Simulation summary

Formula & Case & Theory & Remark & min(apc, bpc, cpc) [angstrom] & bpc (apc ≤ bpc ≤ cpc) [angstrom] & Longest cell edge in the pseudocubic setting [angstrom] \\
\hline
antipolar orthorhombic (Pbca) ZrO2 doped with 6.25 cat.% Pr, charge-compensated by oxygen vacancies on 1.56% of the O sites & fully relaxed Zr30Pr2O63 supercell, one special quasi-random structure & DFT-PBEsol & not checked against measurements & 5.049 & 5.111 & 5.271 \\